DFT results

Calculations on Al2NP [P3m1] with PBE+rVV10L yield a DOS within ~0.2 eV of EF of 0.259 states/eV per atom.

With PBE, we obtain for Pb2InVO6 [P4/mmm] (at 4 GPa) a V/N of 13.1 Å^3/atom.

With MACE-MPA-0 (machine-learned potential), we obtain for Co4GeSn [P-6m2] a c44 of 21.52 GPa.

With rev-vdW-DF2, we obtain for SnZr3S8 [Imm2] an E_form of -1.23 eV per atom.

With rev-vdW-DF2, we obtain for ReW2NbS8 [Pmm2] a calculated Eg^dir of 1.285 eV.

Calculations on MoWO6 [Fm-3m] (+1% biaxial strain in the (001) plane) with PW91 (remark: doubtful: the gap is so narrow that the bands may be crossed or inverted) yield a calculated Eg^dir of 0.059 eV.

With PET-MAD-S 1.6 (machine-learned potential), we obtain for ZnBa3P2S [P4/mmm] (at 0.5 GPa) a V/N of 33.0 Å^3/atom.

Calculations on Ni3CoGe2Si2 [Pm] (on the lattice of CoPt3Ge2Si2) with PBEsol yield an average nearest-neighbour interatomic distance of 2.374 Å and an average nearest-neighbor distance at the 10-coordinate Ni site of 2.653 Å.